HSE06 (partly with r²SCAN force constants) + T-matrix and Boltzmann transport predicts that a Sc substitutional on Al in α-Al₂O₃ (neutral charge state, defect density 1×10²⁰ cm⁻³) (remark: the same calculation in r2SCAN missed its lab check) has a phonon thermal conductivity normal to the c-axis at 300 K of 32.9 W/mK and a c-axis lattice thermal conductivity κL at 300 K of 33.5 W/mK.
HSE06 (partly with r²SCAN force constants) + T-matrix and Boltzmann transport gives a Li interstitial in wurtzite BeO (P6₃mc, #186) (charge state +1, free-carrier scattering neglected, defect concentration 1 × 10²⁰ cm⁻³, directionally averaged) (remark: the same calculation in r2SCAN missed its lab check on dopants that give free carriers; the defect's scattering is probably a little low) a κL (300 K, massless defect, IFC perturbation only) of 270 W/mK.
r²SCAN + T-matrix and Boltzmann transport gives Pt on C's site in 3C-SiC (F-43m) (neutral, 1e20 defects/cm³) (remark: this method missed its lab check) a phonon thermal conductivity kph at 300 K for a Casimir length of 20 nm of 28.4 W/mK, a phonon thermal conductivity kph at 300 K for a Casimir length of 100 nm of 58.3 W/mK and a phonon thermal conductivity kph at 300 K for a Casimir length of 1000 nm of 85.9 W/mK.
PBEsol (partly with r²SCAN force constants) + T-matrix and Boltzmann transport gives substitutional Pd in cubic diamond (C) (q = +1, S = 1/2, n_def = 1 × 10²⁰ cm⁻³, no scattering by free electrons or holes) (remark: the same calculation in r2SCAN missed its lab check on dopants that give free carriers; leaves out scattering by the defect's spin or reorientation; rough, as its spin state depends on the k-points) a lattice thermal conductivity κL at 300 K in the mass-only approximation for defect scattering of 541 W/mK and a lattice thermal conductivity κL at 300 K including only the force-constant perturbation of the defect of 447 W/mK.
r²SCAN + T-matrix and Boltzmann transport gives an In substitutional on Al in B3 AlSb (neutral charge state, defect density 1×10²⁰ cm⁻³) (remark: this method missed its lab check) a lattice thermal conductivity κL at 300 K in the mass-only approximation for defect scattering of 35.4 W/mK and a lattice thermal conductivity κL at 300 K including only the force-constant perturbation of the defect of 51.5 W/mK.
HSE06 (partly with r²SCAN force constants) + T-matrix and Boltzmann transport predicts that a Ge substitutional on Ga in beta-Ga₂O₃ (C2/m, #12) (Ga tetrahedral site, q = +1, defect density 1e20 cm⁻³, without phonon–carrier scattering, orientation-averaged) (remark: the same calculation in r2SCAN missed its lab check on dopants that give free carriers; the defect's scattering is probably a little low) has a lattice thermal conductivity κL at 300 K including only the force-constant perturbation of the defect of 15.8 W/mK.
PBEsol (partly with r²SCAN force constants) + T-matrix and Boltzmann transport predicts that an In substitutional on Si in β-Si₃N₄ (P6₃/m, #176) (charge state -3, off-site In (interstitial–vacancy-like), free-carrier scattering neglected, defect concentration 1×10²⁰ cm⁻³, directionally averaged) (remark: the same calculation in r2SCAN missed its lab check on dopants that give free carriers; the defect's scattering is probably a little low; this method makes the pure crystal's conductivity far too high) has a lattice thermal conductivity κL at 300 K including only the force-constant perturbation of the defect of 70.5 W/mK.
PBEsol (partly with r²SCAN force constants) + T-matrix and Boltzmann transport gives a Co substitutional on Ga in cubic GaAs (defect charge -1, spin moment 3 μB, phonon-electron scattering not included) (remark: the same calculation in r2SCAN missed its lab check on dopants that give free carriers; the defect's scattering is probably a little low; leaves out scattering by the defect's spin or reorientation; the change in the bonds probably reaches beyond the atoms calculated) a lattice thermal conductivity κL (300 K, 1e17 defects/cm³) of 35.9 W/mK, a lattice component of the thermal conductivity at 300 K with 1 × 10¹⁸ defects per cm³ of 35.9 W/mK, a phonon contribution to the thermal conductivity at 300 K with 1 × 10¹⁹ defects per cm³ of 35.4 W/mK, a κL at 300 K with 1 × 10²⁰ defects/cm³ of 31.9 W/mK and a κph (T = 300 K, n_def = 1 × 10²¹ cm⁻³) of 20.6 W/mK.
r²SCAN + T-matrix and Boltzmann transport gives Mn on Mg's site in MgO (Fm-3m) (charge +2, 3 unpaired electrons, no free-carrier scattering, 1e20 defects/cm³) (remark: this method missed its lab check on dopants that give free carriers; the defect's scattering is probably a little low; leaves out scattering by the defect's spin or reorientation) a lattice thermal conductivity κL at 300 K including only the force-constant perturbation of the defect of 46.0 W/mK.
r²SCAN + T-matrix and Boltzmann transport gives a W substitutional on In in zinc-blende InP (F4̄3m, #216) (defect charge +1, spin moment 2 μB, concentration 1·10²⁰ cm⁻³, neglecting scattering by free electrons and holes) (remark: this method missed its lab check on dopants that give free carriers; leaves out scattering by the defect's spin or reorientation) a lattice thermal conductivity κL at 300 K in the mass-only approximation for defect scattering of 33.6 W/mK.
r²SCAN + T-matrix and Boltzmann transport gives an As substitutional on N in BN (F4̄3m, #216) (neutral charge state, defect density 1×10²⁰ cm⁻³) (remark: this method missed its lab check) a lattice thermal conductivity κL at 300 K in the mass-only approximation for defect scattering of 346 W/mK and a lattice thermal conductivity κL at 300 K including only the force-constant perturbation of the defect of 629 W/mK.
r²SCAN + T-matrix and Boltzmann transport predicts that an As substitutional on Zn in ZnInGaO₄ (R3m, #160) (ordered cell, q = +3, no phonon-electron scattering, isotropic average) (remark: this method missed its lab check on dopants that give free carriers; the defect's scattering is probably a little low; the real, disordered material conducts heat much less well) has a lattice thermal conductivity κL (300 K, 1e17 defects/cm³) of 24.7 W/mK, a lattice component of the thermal conductivity at 300 K with 1 × 10¹⁸ defects per cm³ of 24.5 W/mK, a phonon contribution to the thermal conductivity at 300 K with 1 × 10¹⁹ defects per cm³ of 22.9 W/mK, a κL at 300 K with 1 × 10²⁰ defects/cm³ of 16.8 W/mK and a κph (T = 300 K, n_def = 1 × 10²¹ cm⁻³) of 8.91 W/mK.
HSE06 (partly with r²SCAN force constants) + T-matrix and Boltzmann transport predicts that substitutional W in diamond cubic Si (Fd3̄m, #227) (charge q = 0, 2S = 2) (remark: the same calculation in r2SCAN missed its lab check; leaves out scattering by the defect's spin or reorientation; from a small supercell, whose images affect the defect strongly) has a lattice thermal conductivity κL (300 K, 1e17 defects/cm³) of 172 W/mK, a lattice component of the thermal conductivity at 300 K with 1 × 10¹⁸ defects per cm³ of 160 W/mK, a phonon contribution to the thermal conductivity at 300 K with 1 × 10¹⁹ defects per cm³ of 123 W/mK and a κL at 300 K with 1 × 10²⁰ defects/cm³ of 56.9 W/mK.
PBEsol (partly with r²SCAN force constants) + T-matrix and Boltzmann transport gives a Sc substitutional on Hf in monoclinic HfO₂ (charge state -1, free-carrier scattering neglected, defect concentration 1 × 10²⁰ cm⁻³, directionally averaged) (remark: the same calculation in r2SCAN missed its lab check on dopants that give free carriers; the defect's scattering is probably a little low; the host's anharmonic force constants fit less well than usual) a phonon thermal conductivity kph at 300 K for a Casimir length of 20 nm of 5.03 W/mK, a phonon thermal conductivity kph at 300 K for a Casimir length of 100 nm of 7.85 W/mK and a phonon thermal conductivity kph at 300 K for a Casimir length of 1000 nm of 10.9 W/mK.
PBEsol (partly with r²SCAN force constants) + Boltzmann transport (3- and 4-phonon scattering) predicts that zinc-blende BP (F-43m) (remark: only informally compared with measurements) has a κL (300 K, isotopically pure) of 556 W/mK.
r²SCAN + T-matrix and Boltzmann transport gives a F substitutional on O in wurtzite ZnO (P6₃mc, #186) (charge state +1, free-carrier scattering neglected, defect concentration 1 × 10²⁰ cm⁻³, directionally averaged) (remark: this method missed its lab check on dopants that give free carriers; the defect's scattering is probably a little low) a lattice thermal conductivity κL at 300 K including only the force-constant perturbation of the defect of 40.2 W/mK.
HSE06 (partly with r²SCAN force constants) + T-matrix and Boltzmann transport predicts that a Cu substitutional on Ga in wurtzite GaN (defect charge -1, spin moment 1 μB, scattering by free carriers excluded, direction-averaged) (remark: the same calculation in r2SCAN missed its lab check on dopants that give free carriers; the defect's scattering is probably a little low; leaves out scattering by the defect's spin or reorientation; rough, as it's largely extrapolated to long waves) has a κph (T = 300 K, n_def = 1 × 10²¹ cm⁻³) of 21.0 W/mK.
PBEsol (partly with r²SCAN force constants) + T-matrix and Boltzmann transport gives a N substitutional on As in cubic BAs (neutral charge state, defect density 1×10²⁰ cm⁻³) (remark: the same calculation in r2SCAN missed its lab check) a phonon thermal conductivity kph at 300 K for a Casimir length of 20 nm of 19.0 W/mK, a phonon thermal conductivity kph at 300 K for a Casimir length of 100 nm of 54.4 W/mK and a phonon thermal conductivity kph at 300 K for a Casimir length of 1000 nm of 127 W/mK.
PBEsol (partly with r²SCAN force constants) + T-matrix and Boltzmann transport gives a Fe interstitial in zinc-blende GeSi (ordered host lattice, charge-neutral defect with 2 unpaired electron spins, N_defect = 1 x 10^20 cm^-3) (remark: the same calculation in r2SCAN missed its lab check; leaves out scattering by the defect's spin or reorientation; from a small supercell, whose images affect the defect strongly; the real, disordered material conducts heat much less well) a phonon thermal conductivity kph at 300 K for a Casimir length of 20 nm of 8.06 W/mK, a phonon thermal conductivity kph at 300 K for a Casimir length of 100 nm of 17.9 W/mK and a phonon thermal conductivity kph at 300 K for a Casimir length of 1000 nm of 35.6 W/mK.
HSE06 (partly with r²SCAN force constants) + T-matrix and Boltzmann transport predicts that a B substitutional on Sn in cassiterite (SnO₂) (charge state -1, off-site B (interstitial–vacancy-like), free-carrier scattering neglected, defect concentration 1×10²⁰ cm⁻³, directionally averaged) (remark: the same calculation in r2SCAN missed its lab check on dopants that give free carriers; the defect's scattering is probably a little low) has a lattice thermal conductivity κL at 300 K including only the force-constant perturbation of the defect of 26.7 W/mK.